Calculated properties

## OH-terminated amorphous SiO₂ (4.1 OH nm⁻²), reaction [C2H3O2]* + Ru(cymene)(chd) → [C2H3O2]Ru(cymene)* + chd (Ru(cymene)(chd) = (1,3-cyclohexadiene)(p-cymene)ruthenium) at a full inhibitor layer of acetic acid (bound by AcOH + OH* → C2H3O2* + H2O; 3.4 per nm²), less one molecule per cell,, lateral cell area: 1.45 nm²
optB88-vdW//r2SCAN+rVV10 results
remark: not checked against measurements; from a constrained structure, not a true saddle; one patch of a glass that a learned potential made; the slab has a lower form; the true top may be higher
transition-state energy (relative to the separated reactants): 1.76 eV
activation barrier (from the adsorbed state): 2.97 eV